Task: estimate the transition-state theory with Eckart tunneling on ωB97M-V//ωB97X-D3(BJ) result for the gas-phase protolysis WH(NH2)Cp2 + NH3 → W(NH2)2Cp2 + H2 (remark: this method missed its lab check on rates).
Answer: log10 of the reaction efficiency k/k_coll at 100 °C in the high-pressure limit -29.2, log10 of the reaction efficiency k/k_coll at 200 °C in the high-pressure limit -24.0, log10 of the reaction efficiency k/k_coll at 300 °C in the high-pressure limit -20.6 and log10 of the reaction efficiency k/k_coll at 400 °C in the high-pressure limit -18.1

Q: What does r²SCAN give for Mn substituting for Ni at the coincidence interface of Si-terminated NiSi2(111) with O-terminated α-quartz SiO2(0001) (most stable site, one solute atom per 0.88 nm², matched at 7:4 surface cells, rotated by 19.1°, SiO2 strained by 2.4% and 2.4%) (remark: an idealized interface, with no sites tried inside the SiO2; the partner has distorted)?
A: The shortest Mn-Si distance from the solute is 2.22 Å, the shortest Mn-Ni distance from the solute is 2.56 Å, the Mn solute charge from Bader analysis is -0.04 e, the Hirshfeld-partitioned magnetic moment of solute Mn is 0.00 μB and the volume of the Voronoi polyhedron around the Mn solute is 12.2 Å^3.

Task: estimate the GGA-PBEsol result for a single Ag adatom at a triangular-microfacet step edge (B step) on the (0001) face of Mg (remark: the adatom is metastable, as it's lower once it enters or rearranges the surface).
Answer: E(step foot) − E(terrace) -0.721 eV

Q: What does HSE give for a phosphorus-on-indium antisite defect in indium phosphide (InP) (net spin 0 μB at charge +2 and 1 μB at charge +1) (remark: such values missed their lab check)?
A: The structural relaxation energy of the q = +2 state from the atomic positions of the q = +1 state is 0.53 eV, the HR factor, q = +2, starting at the q = +1 geometry is 25, the effective vibrational energy ħΩ of the charge +2 state along the +2/+1 configuration coordinate is 21 meV, the structural relaxation energy of the q = +1 state from the atomic positions of the q = +2 state is 0.27 eV, the HR factor, q = +1, starting at the q = +2 geometry is 19 and the effective vibrational energy ħΩ of the charge +1 state along the +2/+1 configuration coordinate is 13 meV.

Q: What does LAK on r2SCAN geometries give for an In atom (bonded to 6 O; 3.66 Å from the defect) at interstitial H (charge -1; as a hydroxyl; nearest metals Ga at 2.4 Å, In at 2.6 Å, Ga at 2.7 Å, Ga at 2.9 Å and Ga at 2.9 Å) in amorphous In-Ga oxide (In:Ga = 1:5) (remark: such values missed their lab check, which had only other elements; a learned potential made the glass; metals trap two of the electrons, and in HSE06 such forms are almost never as stable as charge +1; the sign means little, as η is near 1)?
A: The C_Q(¹¹⁵In) is -227 MHz.

Task: estimate the PBE0-D3(BJ) on r2SCAN+rVV10 geometries result for the reaction Si-O + H2 → Si-H + H-O of one molecule with one Si-O bond in low-density amorphous form of SiO2 (at one 1.61 Å bond picked as typical, with the attacked Si bonded to 4 O, and the leaving O to 2 Si at an angle of 125° to the bond) (remark: not checked against measurements; the glass is a bond-switching model).
Answer: reactant complex energy with respect to the isolated molecule and the empty glass -0.06 eV

Task: estimate the r2SCAN with HSE06 band edges result for aluminum-site calcium in rhombohedral aluminum fluoride (remark: a further charge may be stable; this method missed its lab check).
Answer: highest stable charge q 0.00 e and minimum stable charge q_min -1 e

Task: estimate the DD-r2SCAN result for Ag on Al's site in wurtzite AlN in P63mc (net spin 1 μB at charge -1 and 0 μB at charge -2) (remark: such values missed their lab check).
Answer: vertical emission energy for radiative capture of an electron by the defect in charge state -1 3.03 eV, vertical photoionisation energy for electron release from charge state -2 4.38 eV, vertical transition energy for radiative hole capture, initial charge state -2 2.27 eV and vertical photoionization energy for hole emission from charge state -1 3.62 eV

Q: What does HSE give for Cl occupying the oxygen site in amorphous 2:1:1 In-Ga-Zn oxide (at an O site originally bonded to Ga at 1.83 Å, Ga at 1.84 Å, Zn at 2.03 Å) (remark: a learned potential made the glass; not checked against measurements; one site in one model)?
A: The Fermi level, counted upwards from the conduction band minimum, at which the ion takes two electrons and parts into a neutral O vacancy and a distant ion (charge +1) is 0.15 eV.

Task: estimate the r²SCAN result for an O atom (bonded to 2 In and 1 Ga; 3.92 Å from the defect) at interstitial H (charge -1; as a hydroxyl; nearest metals In at 2.5 Å, In at 2.5 Å, In at 2.8 Å, In at 3.0 Å and In at 3.3 Å) in a-InGaO (In:Ga = 3:1) (remark: such values missed their lab check; a learned potential made the glass; it may ionize in a larger cell; metals trap two of the electrons, and in HSE06 such forms are almost never as stable as charge +1; includes a lasting rearrangement of the glass).
Answer: C_Q(¹⁷O) 4.53 MHz and asymmetry parameter η of the electric field gradient tensor 0.81

Task: estimate the RPBE on rescaled r2SCAN geometries result for an excess sulfur atom in a-TaN (mean over cells, without zero-point energy) (remark: not checked against measurements; the glass itself settled at a saddle, which makes this unsure; one hop may have a higher saddle; leaves out a cell with no converged saddle; for H in metallic glasses such barriers are mostly above the measured ones; a learned potential made the glass).
Answer: per-atom permeation barrier with respect to gaseous triplet S2 3.10 eV

Task: estimate the r2SCAN on r2SCAN+rVV10 geometries result for one Ne atom in TiSi2O6 (amorphous) (at one cell's lowest site, centred 3.12 Å from the nearest atom of the undisturbed glass, closest contact Ne to O 3.12 Å) (remark: not checked against measurements; a learned potential made the glass).
Answer: energy of solution from the gas phase (negative if energetically favourable) -0.07 eV